DFT results

Formula  Symmetry  Method  Theoretical energy gap [eV]
TlO2H  Pmn21  HSE06 hybrid DFT  1.17